First-principles data

PBE0-D3(BJ) gives gaseous [GaBr3]2 a smallest Ga-Br interatomic distance, central atom to ligand of 2.260 Å, a d_max(Ga-Br), center to ligand of 2.466 Å, an intrinsic atomic orbital charge on the central Ga of 0.52 e, a central-atom Ga charge from Bader charge analysis of 1.43 e and a M···M distance (M = central atom) of 3.389 Å.

ωB97X-D3(BJ) predicts that gaseous GaBr3⁺ (doublet, cation of: gallium tribromide) has a shortest central atom–ligand distance d(Ga–Br) of 2.179 Å, a max. central atom-ligand distance d(Ga-Br) of 2.303 Å, a smallest Br–Ga–Br valence angle of 80 ° and a largest bromine–gallium–bromine bond angle of 140 °.

ωB97X-D3(BJ) gives gaseous GaBr3(CO)⁻ (doublet, anion of: tribromo(carbonyl)gallium) a shortest central atom–ligand distance d(Ga–Br) of 2.349 Å, a max. central atom-ligand distance d(Ga-Br) of 2.358 Å, a r(Ga-C) of 2.082 Å, a smallest Br–Ga–Br valence angle of 109 °, a largest bromine–gallium–bromine bond angle of 110 ° and a narrowest Br–Ga–C angle of 107 °.